Computed values

According to HISS, interstitial Zr in monoclinic ZrO2 in P21/c (net spin 1 μB at charge +3 and 0 μB at charge +2) (remark: the host also self-traps holes; such values missed their lab check) has a vertical transition energy for radiative hole capture, initial charge state +2 of 3.55 eV and a vertical photoionization energy for hole emission from charge state +3 of 5.16 eV.

According to DFT (PBEsol), the band of the Si-O stretch of OH bonded to Hf and Si (one mode per cell) at the reacting site before the step O-HfCl3* + H2S → O-HfCl2(SH)* + HCl (earlier: HfCl4 binds at O-H and loses Cl as HCl) on Q³ α-cristobalite SiO₂(101) surface (4.9 SiOH nm⁻²) (in-plane cell area of 1.6 nm²) (remark: such values missed their lab check in r2SCAN+rVV10; less sure, as it couples to atoms that were held) has a harmonic wavenumber of 809 cm-1.

According to r2SCAN on rescaled PBEsol geometries, an unsupported 0.79-nm-thick nanosheet with (0001) faces, made of cobalt metal in P6₃/mmc, no. 194 (4 atomic planes, ordered array of 9.6 F adatoms per nm² on the upper surface) (remark: a lower magnetic state may have been missed) has a largest local magnetic moment on any atom of 2.05 μ_B, a min. on-site moment μ_min (negative if antiparallel to μ_max) of 0.12 μ_B and a net magnetic moment per 9-atom cell (sum of atomic moments) of 15.23 μ_B.

At the rev-vdW-DF2 level, adsorbed HCHO on Me-amd-precovered (2.5 nm⁻²) Ir(111) (1.61 nm² cell, Me-amd: N,N'-dimethylacetamidinate) shows a q_Bader(ads) of -0.56 e, a change in surface work function after adsorption of 0.02 eV and a top harmonic vibrational frequency of the adsorbed species of 2917 cm-1.

At the hybrid DFT (HSE06) level, Zr on the Al site (Zr(Al)) in aluminium nitride (charge 0, spin 1/2, about Cs symmetry, nucleus: N with 3 Al at 1.85 to 1.87 Å and 1 Zr at 2.13 Å, 2.13 Å from the atom with the most spin) (remark: the sign means little, as η is near 1) shows a ¹⁴N nuclear quadrupole coupling constant of 0.58 MHz and an EFG asymmetry parameter η of 0.97.

At the r2SCAN-D4/SMD//B3LYP-D4 level, the aqueous cleavage of the Si-O bond of Si(OSi(OH)3)F2-OSi(OH)3 (a cluster model of SiO2) by acid hydrolysis with H3O⁺ (3 further explicit waters, etchant at 1 mol/L, associative path) (remark: this method missed its lab check; probably too high, as the hydronium must stay beside the bond) shows a Gibbs energy ΔG at 25 °C of the third intermediate (an adduct) referenced to infinitely separated reactants of 67.2 kJ/mol, a relative Gibbs energy of TS4 (Si-O bond breaking, 25 °C, separated reactants set to zero) of 70.4 kJ/mol and a Gibbs free energy change from the separated reactants to the product complex at 25 °C of 41.8 kJ/mol.

According to rev-vdW-DF2 on r2SCAN+rVV10 geometries, one NO molecule in a-As₂Se₃ (lowest-energy solute site in one amorphous cell, centred 2.9 Å from the nearest atom of the solute-free host, minimum solute–host separation r(N–Se) = 2.86 Å) (remark: not checked against measurements; a learned potential made the glass; the search can miss sites where the gas takes an electron or reacts) has a binding energy of the dissolved species in the host (free gas as zero, negative if bound) of -0.35 eV.

According to transition-state theory on RPBE with r2SCAN+rVV10's prefactor, the isolated Sb adatom on Au(111) at an A step (square microfacet) (remark: the same calculation in r2SCAN+rVV10 missed its lab check on barriers) has a k_hop,down per path (T = 25 °C) of 54000 s⁻¹, a k_hop,down per path (T = 100 °C) of 1.8e+06 s⁻¹, a k_hop,down per path (T = 250 °C) of 1e+08 s⁻¹ and a k_hop,down per path (T = 400 °C) of 9.6e+08 s⁻¹.

At the HISS level, Ta on the Hf site (Ta(Hf)) in hafnium zirconate in Pc, no. 7 (total magnetization (μB): 1 for q = -2, 0 for q = -3) (remark: one charge is never the lowest (negative U); a lower electronic state was found; the host also self-traps holes; such values missed their lab check) shows an emission linewidth at 0 K for hole capture by the -3 charge state of 0.39 eV.

According to rev-vdW-DF2, the reaction Rh(Me-amd)(CO)2* → Rh(Me-amd)(CO)* + CO* on Rh(111) precovered with 5.1 C2H5 per nm² (1.57 nm² cell, Me-amd: N,N'-dimethylacetamidinate) (remark: this method missed its lab check on clean surfaces' barriers) has a difference in gas-referenced transition-state energy between the covered and clean surfaces (covered − clean) of 1.87 eV.

According to RPBE//rev-vdW-DF2, the reaction Mo((CH3)3CN)2(N(CH3)2)2* → Mo((CH3)3CN)(N(CH3)2)2* + (CH3)3CN* on Si-terminated tetragonal MoSi2(112) precovered with 19.4 Mo per nm² (in-plane cell area 1.65 nm²) (remark: an adsorbed state may be short-lived; only an estimate, as no saddle converged) has a reaction barrier measured from the adsorbed reactant of 0.21 eV.

At the r2SCAN+rVV10 level, tetragonal (P42/nmc) Hf0.25Zr0.75O2 with Ti on 3.12% of the cation sites (stress-free, one quasi-random Zr24Hf7TiO64 cell) shows a Born effective charge Z* of Ti (average) of 5.01 e, a Born effective charge Z* of Zr (average) of 5.43 e, a Born effective charge Z* of Hf (average) of 5.37 e and a Born effective charge Z* of O (average) of -2.70 e.

At the HISS level, Si substituting for Hf near the a-HfO₂/a-InGa₃Zn₂O₈ interface (0.8 Å into the amorphous HfO2 from interface 2, at a site bonded to 6 O, Fermi level at the VBM of amorphous InGa3Zn2O8, against Si and hcp Hf) (remark: one site in one model; a hybrid's energy for a metal is a doubtful reference; not checked against measurements) shows a formation energy (q = 0) of 3.30 eV.

According to HSE06 ΔSCF, a Si atom (bonded to 2 O at 1.65 to 1.66 Å and 2 N at 1.70 to 1.71 Å; 1.6 Å from the defect's centre; 1.3 Å into the amorphous Si3N4 from the interface) at an O vacancy (charge +2; 0.2 Å into the amorphous SiO2 from the interface) in a stack of SiO2 on Si3N4 (remark: atoms' shifts narrowly missed their lab check; one small model of the interface; the defect has rebonded away from its first site; the frozen core made Si's shifts 12% too large in test molecules; not converged with the cell's size) has a Si 2p core-electron binding energy shift (ΔCEBE), zeroed at the interior average of the amorphous Si₃N₄ film without the defect of 2.18 eV.

At the DFT (r2SCAN) level, an O atom (bonded to 4 Zn at 1.95 to 2.05 Å) in amorphous gallium zinc oxide with an atomic Ga:Zn ratio of 1:5 (non-defective cell, melt-quench realization 4) (remark: such values missed their lab check; a learned potential made the glass) shows a ¹⁷O quadrupolar coupling constant C_Q of -0.64 MHz and an EFG asymmetry parameter η of 0.54.

At the DD-RSH-CAM level, vanadium on the Ta site in tritantalum pentanitride in Cmcm, no. 63 (Wyckoff position 8f, coordinated by 6 N at 2.09 Å on average) (remark: less sure for a partly filled d or f shell; this method missed its lab check) shows a (+3/+4) defect level above the top of the valence band of 0.62 eV, a (+3/+4) defect level below the bottom of the conduction band of 1.69 eV, a (0/+3) defect level above the top of the valence band of 0.90 eV, a (0/+3) defect level below the bottom of the conduction band of 1.41 eV, a (-1/0) defect level above the top of the valence band of 1.13 eV and a (-1/0) defect level below the bottom of the conduction band of 1.18 eV.

At the LAK on r2SCAN geometries level, an O atom (bonded to 1 In and 2 Ga; 3.70 Å from the defect) at interstitial H (charge +1; as a hydroxyl; nearest metals Ga at 2.4 Å, Ga at 2.5 Å, Ga at 2.6 Å, Ga at 3.0 Å and Ga at 3.4 Å) in amorphous indium gallium oxide with an atomic In:Ga ratio of 1:5 (remark: such values missed their lab check; a learned potential made the glass) shows a ¹⁷O quadrupolar coupling constant C_Q of 3.88 MHz.

According to HSE06//r2SCAN+rVV10, the reaction I(g) → I(surface) on InP(110) surface carrying 12.2 adsorbed iodine atoms per nm², with no adsorbates beforehand (surface area of 1.47 nm² per cell) (remark: r2SCAN+rVV10 missed its lab check on metals; a lower structure may exist; a rebuilt layer, which a real surface needn't reach) has an avg. reaction energy, zero to current coverage of -1.69 eV.

According to ωB97M-V//ωB97X-D3(BJ), the gas-phase dissociation Ti(NMe2)3(OSiH3)⁺ → Ti(NMe2)3⁺ + SiH3O (remark: not checked against measurements) has a 0 K dissociation energy of 3.93 eV.

At the PBE0-D3(BJ) on r2SCAN+rVV10 geometries level, the reaction La-O + CH3OH → La-OCH3 + H-O of one molecule with one La-O bond in a-La₂Si₂O₇ (reaction at one typical 2.74 Å bond, where the attacked La has 7 O ligands and the departing O binds 4 La at 94°, 105° and 133° to that bond) (remark: a learned potential made the glass) shows a theoretical Γ-point band gap of the cell before the molecule is introduced of 6.96 eV, a theoretical HOMO–LUMO gap of the reactant-complex cell at Γ of 7.01 eV, a theoretical transition-state band gap at Γ of 6.70 eV and a theoretical HOMO–LUMO gap of the product cell at Γ of 6.87 eV.

At the DFT (r2SCAN) level, Ge migration by the vacancy mechanism in W2C in P-31m (on W's site, paired with a vacancy of W) (remark: not checked against measurements) shows a solute–vacancy binding enthalpy at 0 K (positive when the pair is bound) of 1.53 eV.

According to HSE06 ΔSCF on r2SCAN geometries, the S-Ti pair (S(C)–Ti(Si)) in 4H-carborundum in P6₃mc, no. 186 (4H polytype, charge +2, on the C site with 4 Si at 1.89 Å and the Si site with 4 C at 1.88 to 1.89 Å, atom: C with 3 Si at 1.85 to 1.89 Å and 1 Ti at 1.97 Å, 2.0 Å from the defect) (remark: such values missed their lab check) has a C 1s BE shift referenced to the same crystallographic site in the pristine host of 0.26 eV and a C 1s core-level binding energy shift relative to the average over C sites in the perfect crystal of 0.24 eV.

According to hybrid DFT (HSE06), Al on Si's site next to F on O's site in HfSiO4 in I41/amd (in its lowest form at each charge) (remark: the supercell may bias an open shell's anisotropy; not checked against measurements) has a change in charged-state formation energy at E_F = VBM, q = +1, hydrostatic ΔV/V = -1.5% of 111 meV, a change in charged-state formation energy at E_F = VBM, q = +1, hydrostatic ΔV/V = +1.5% of -108 meV, a formation enthalpy change of the defect in charge state +1 with -2% equibiaxial strain in the (001) plane, Fermi energy at the valence-band edge of 99 meV, a formation enthalpy change of the defect in charge state +1 with +2% equibiaxial strain in the (001) plane, Fermi energy at the valence-band edge of -68 meV, a change in defect formation energy at -1% strain under uniaxial stress along [100] for charge state +1, most favorable orientation, Fermi level at the VBM of 20 meV and a change in defect formation energy at +1% strain under uniaxial stress along [100] for charge state +1, most favorable orientation, Fermi level at the VBM of -22 meV.

According to r2SCAN on r2SCAN+rVV10 geometries, reacted SiH2I2 (split into FH2ISi (with F from the slab, with no bond to the surface) and I (on Si)) on F/Si(100)-(2×1) (1 ML, one F per dimer atom) (adsorbed at a surface density of 0.85 × 10¹⁴ per cm²) (remark: other products may be lower) has an adsorption-induced vacuum level shift ΔE_vac (relative to the surface without adsorbate) of -0.53 eV.